crystal & space group & system & functional & remark & result \\
\hline
Al at the Cu(111)/Ta-terminated rock-salt TaN(111) coincidence interface & - & 1 solute per 0.72 nm², 13:9 surface unit cell match, twist angle 13.9°, TaN strain -2.3% and -2.3% & RPBE & the same calculation in r2SCAN missed its lab check; an idealized interface, with no sites tried inside the TaN; the partner has distorted; the conductor would break within itself first & change in Griffith work of interfacial separation per solute atom (Rice-Wang, negative if embrittling), solute on the copper fracture surface 0.11 eV \\
a free-standing (100) film of 8 cation layers cut from tetragonal (P42/nmc) HfO2 & - & indexed on a 3.6 × 3.6 × 5.2 Å cell, with 3 NH3 taken up on each face per 37 Å² cell & r2SCAN+rVV10 & not checked against measurements; some molecules are loosely bound and turn easily; sensitive to the arrangement of H & mean QTAIM charge of the cations in cation plane 1 from the surface with the higher vacuum level 2.63 e; mean QTAIM charge of the cations in cation plane 2 from the surface with the higher vacuum level 2.67 e; mean QTAIM charge of the cations in cation plane 3 from the surface with the higher vacuum level 2.67 e; mean QTAIM charge of the cations in cation plane 4 from the surface with the higher vacuum level 2.68 e; mean QTAIM charge of the cations in cation plane 5 from the surface with the higher vacuum level 2.68 e; mean QTAIM charge of the cations in cation plane 6 from the surface with the higher vacuum level 2.67 e \\
MgO (magnesium oxide) & - & Ge$_{i}$ diffusion, path: the lowest for long-range travel, charge +2 & DFT-r2SCAN & not checked against measurements & lowest principal component of the activation elastic dipole tensor, transition state minus the orientation average of the ground state (positive if the crystal expands) -8.8 eV; middle eigenvalue of ΔP = P$_{saddle}$ − ⟨P$_{ground}$ state⟩, with ⟨ ⟩ the average over orientations (positive for lattice expansion) 6.2 eV; ΔP$_{max}$, largest principal elastic dipole of the transition state after subtracting the orientation-averaged ground-state dipole (positive for dilatation of the crystal) 14.0 eV \\
cubic Sc2O3 & Ia-3 & C on O's site next to a vacancy of O, in the lowest form on its migration path & DFT-HSE06 & a rival form or path lies close; not checked against measurements & lowest principal elastic dipole moment at charge 0 (positive sign: defect expands the lattice) -10.3 eV; P$_{2}$ (q = 0), elastic dipole tensor eigenvalue with P$_{1}$ ≤ P$_{2}$ ≤ P$_{3}$ (positive for expansion) 1.8 eV; largest eigenvalue of the defect force-dipole tensor at charge 0 (positive when the defect expands the lattice) 7.0 eV \\
ScCp3 adsorbed on bare Cu(111) & - & associative (non-dissociative) adsorption at 1.14 nm⁻² & r2SCAN+rVV10 & partly dissociated, with a bond stretched by over 18% & net Bader charge of the adsorbate -0.02 e; Δφ upon adsorption -1.60 eV \\
a-SiO$_{2}$ (4.1 OH/nm²) & - & tetrakis(tert-butoxo)hafnium adsorbed on a full inhibitor layer of trimethoxy(propyl)silane (bound by Si(nPr)(OMe)3 + H* → SiC5H13O2* + CH4O; 2.8 per nm²), lateral cell area: 1.45 nm² & optB88-vdW//r2SCAN+rVV10 & not checked against measurements; one patch of a glass that a learned potential made; the slab has a lower form & molecular ΔE$_{ads}$ (negative for binding) -1.26 eV \\
gas-phase ligand exchange Pt(MeCp)(CH3)3 + AlCl3 → Pt(MeCp)(CH3)2Cl + Al(CH3)Cl2 & - & - & r2SCAN-D4//ωB97X-D3(BJ) & not checked against measurements; the saddle lies below the separated products & enthalpy of the singlet transition state relative to the separated reactants at 298 K 50.4 kJ mol⁻¹ \\
gaseous SiHBr2I & - & name: dibromoiodosilane & ωB97X-D3(BJ) & - & Hirshfeld atomic charge of Si 0.25 e; Hirshfeld atomic charge of H -0.05 e; Hirshfeld charge per Br atom -0.08 e; Hirshfeld atomic charge of I -0.04 e \\